Simulation summary

r2SCAN+rVV10//rev-vdW-DF2 gives CF adsorbed on the Rh (111) facet (remark: the same calculation in rev-vdW-DF2 missed its lab check; the slab's lower magnetic state isn't used) a formation energy taking CH4(g), HF(g) and H2(g) as reference states of 1.11 eV.